Computed values

1. TiCuAl₂ (110) surface (P4/mmm), film thickness 8.1 Å: rev-vdW-DF2 work function Φ 4.38 eV
2. La₂Sn (101̄0) surface (P6₃/mmc), film thickness 9.8 Å: PBE work function Φ 3.18 eV
3. IrPt (C2/m), (100) surface, 4.5 Å film: rev-vdW-DF2 work function Φ 5.82 eV
4. TiTaSi₄ (010) surface (P2₁/m), film thickness 7.1 Å: LDA work function Φ 4.58 eV
5. C (carbon), N on a lattice site in a sheet, sublattice concentration 1/32: TPSS (remark: doubtful) work function Φ 3.32 eV
6. MoAl₅ (101̄0) surface (P6₃22), film thickness 12.7 Å: PBE work function Φ 4.03 eV
7. TiSi (titanium monosilicide) (Cmmm), (010) surface, film thickness 8.4 Å: PBE work function Φ 3.60 eV
8. MnFeP₂Te₆ (R3), ultrathin sheet, thickness 1 layer: HSEsol (remark: doubtful: this k-mesh is coarse for a metal) work function Φ 5.03 eV
9. V₂WTi (110) surface (Fm3̄m), film thickness 6.5 Å: PBE work function Φ 4.67 eV
10. WMo₂ (112̄0) surface (P3̄m1), film thickness 4.5 Å: PBE work function Φ 4.44 eV
11. MoGeSi (I4mm), (110) surface, 6.9 Å film: WC work function Φ 4.30 eV
12. RuPdGe₂ (010) surface (Pmn2₁), film thickness 11.6 Å: PW91 work function Φ 4.74 eV
13. TiC (P63/mmc), (0001) surface, 17.2 Å film: rVV10 work function Φ 4.41 eV; vs measured: TiC (Fm-3m): work function = 3.35 eV (effective Richardson value, thermionic emission)
14. D022 VPt₃ (100) surface, film thickness 7.7 Å: PBE work function Φ 5.09 eV
15. MoSSe, substitutional Cl impurity at the Se site in a sheet, doped with 8.33% chlorine: PBE (remark: doubtful) work function Φ 3.76 eV
16. Sr₄As₂O (100) surface (I4/mmm), film thickness 7.2 Å: PBEsol work function Φ 2.96 eV